{"compound": "Ag₂CdGeS₄", "space_group": "Pna2₁", "method": "revPBE0", "calculated largest energy gap near the Fermi level [eV]": 2.800, "calculated E_LUMO − E_HOMO [eV]": 2.800, "experiment": "band gap 2.32 eV (orthorhombic, Pna2_1)"}
{"compound": "InAu2Sb", "space_group": "P-6m2", "method": "MACE-MPA-0 (machine-learned potential)", "remark": "without LO-TO splitting", "highest phonon wavenumber at q = 0 (without LO–TO splitting) [cm⁻¹]": 146}
{"compound": "SrTeO4", "space_group": "Pbcn", "system": "(100) surface, 8.4 Å film", "method": "HSE06", "ionization energy [eV]": 7.58}
{"compound": "beta-Al₂TiO₅", "space_group": "Cmcm", "system": "ruthenium at the aluminum position, 1/12 substitution", "method": "LDA", "remark": "doubtful: it includes the strain energy of another functional's geometry", "ΔE_sub [eV]": 7.10}
{"compound": "γ-MoNi₃(0 0 1) slab", "system": "8.8 Å thick film", "method": "GGA-PBEsol", "DOS within ~0.2 eV of EF [states/eV per atom]": 0.810}
{"compound": "AgAl5", "space_group": "P-3m1", "system": "Pb substituting for Al (site 1 of 3), 1 in 20", "method": "r²SCAN", "a-axis lattice constant [angstrom]": 2.904, "c lattice constant [angstrom]": 13.83, "avg. dopant–NN distance (12 neighbors) [angstrom]": 2.953, "atomic volume change ΔΩ/Ω0 [%]": 4.133}
{"compound": "GaAl2AsSb2", "space_group": "I-4m2", "method": "PBEsol+D3", "calculated largest energy gap near the Fermi level [eV]": 0.419, "calculated E_LUMO − E_HOMO [eV]": 0.419}
{"compound": "Zr₅Ru", "space_group": "C2/m", "method": "PET-OMat-S (machine-learned potential)", "formation energy [eV atom⁻¹]": -0.19}
{"compound": "ordered Ba₀.₅Sr₀.₅O(112̄0) slab", "space_group": "P6̄m2", "system": "9.1 Å thick film", "method": "LDA", "remark": "doubtful: it includes the strain energy of another functional's geometry", "E_surf [J m⁻²]": 0.96}
{"compound": "Pb₄SnSSe₄(0 1 0) slab", "space_group": "C2/m", "system": "8.5 Å thick film", "method": "HISS", "remark": "doubtful: it includes the strain energy of another functional's geometry", "E_surf [J m⁻²]": 0.22}
{"compound": "AuAg5", "space_group": "P-62m", "system": "Zn substituting for Ag (next to 9 Ag and 3 Au), 1 in 30", "method": "SOGGA", "remark": "doubtful: it includes the strain energy of another functional's geometry", "ΔE_sub [eV]": -0.10}
{"compound": "BaCu₂In", "space_group": "P6₃/mmc", "method": "r²SCAN", "a-axis lattice constant [angstrom]": 4.522, "c lattice constant [angstrom]": 11.38, "theoretical density [g/cm³]": 6.247, "average nearest-neighbour interatomic distance [angstrom]": 2.768, "separation of the closest pair of atoms [angstrom]": 2.632}
{"compound": "lacroixite (NaAlPO₄F)", "system": "neutral aluminum-on-phosphorus antisite defect, 48-atom simulation cell", "method": "r²SCAN", "total spin moment per cell [Bohr magnetons]": 2, "max. atomic spin moment ms [Bohr magnetons]": 0.421}
{"compound": "Cu₆Zn(101̄1) slab", "space_group": "R3̄", "system": "4.2 Å thick film", "method": "vdW-DF3-opt2", "WF [eV]": 4.59}
{"compound": "MgZn₃Si₂O₈", "space_group": "Imm2", "system": "neutral vacant oxygen site (next to 1 Mg, 2 Si and 1 Zn), pure-element reservoirs, 28-atom supercell", "method": "HSE06", "formation enthalpy [eV]": 5.95}
{"compound": "Co₅Cu(112̄0) slab", "space_group": "P6̄m2", "system": "7.4 Å thick film", "method": "r²SCAN", "magnetization M [Bohr magnetons per atom]": 1.55}
{"compound": "FrCuAs", "space_group": "C2/m", "system": "(110) surface, 11.9 Å film", "method": "TM", "EA [eV]": 3.65}
{"compound": "Ga₈As₃PSb₄", "space_group": "R3̄m", "method": "r²SCAN", "volume [Å^3/atom]": 21.0}
{"compound": "InAl₃Sb₂As₂", "space_group": "P1", "method": "HSE06", "formation energy [eV atom⁻¹]": -0.37}
{"compound": "HfNiCuIn", "space_group": "P-3m1", "system": "Nb substituting for Hf, 1 in 8", "method": "HSE06", "remark": "doubtful: it includes the strain energy of another functional's geometry", "ΔE_sub [eV]": 1.02}
{"compound": "In₃Te₂(112̄0) slab", "space_group": "R3̄m", "system": "4.3 Å thick film", "method": "GGA-PBEsol", "calculated Eg [eV]": 0.00}
{"compound": "GeSbTe", "space_group": "Pnna", "method": "LDA", "calculated direct band gap [eV]": 0.614}
{"compound": "Hf₂Co₃Ge(101̄0) slab", "space_group": "P6₃/mmc", "system": "8.6 Å thick film", "method": "optPBE-vdW", "remark": "doubtful: it includes the strain energy of another functional's geometry", "E_surf [J m⁻²]": 2.48}
{"compound": "NbNi₈(1 0 0) slab", "space_group": "I4/mmm", "system": "7.5 Å thick film", "method": "r²SCAN", "remark": "doubtful", "WF [eV]": 4.64}